DFT results

Within r2SCAN meta-GGA, Cu2FeGeS4 (I-4) is found to have a distance to the next valence band of its spin of 0.06 eV.
Tl2Mn3Br8 (C2/m) was studied in r2SCAN+U+rVV10, where its distance to the next valence band of its spin equals 0.01 eV.